When a defect pair of Sc at the Al position and S at the N position (Sc$_\text{Al}$–S$_\text{N}$) in aluminum nitride is calculated with HSE06, the binding energy (positive if they attract) (Fermi level at the valence band's top) is 0.02 eV, the binding energy (positive if they attract) (Fermi level at mid-gap) is 0.02 eV, the binding energy (positive if they attract) (Fermi level at the conduction band's bottom) is 0.43 eV and the binding energy (positive if they attract) (between neutral defects) is 0.43 eV. We ran r²SCAN+rVV10 with HSE06 band edges on a Cd monovacancy (V$_\text{Cd}$) in Cd$_{3}$BeTe$_{4}$ (cadmium beryllium telluride) (space group P$\bar{4}$3m) (in the growth limit that most favours this defect) (remark: further charges may be stable) and found that its formation energy with Fermi level at valence band top (charge +2) is 1.71 eV, its formation energy with Fermi level at valence band top (charge 0) is 1.72 eV, its formation energy with Fermi level at valence band top (charge -1) is 2.00 eV and its formation energy with Fermi level at valence band top (charge -2) is 2.80 eV. We ran r²SCAN+rVV10 on a lutetium thiophosphate(110) slab (space group P2$_{1}$/c) (S-terminated, with 2 S beneath, from the bulk band edges) and found that its ionization energy is 6.66 eV. When a random alloy of Ga0.5Al1.5O3 (space group C2/m) is calculated with r²SCAN, the mean nearest neighbour distances (Ga–O) is 1.93 Å and the mean nearest neighbour distances (Al–O) is 1.86 Å.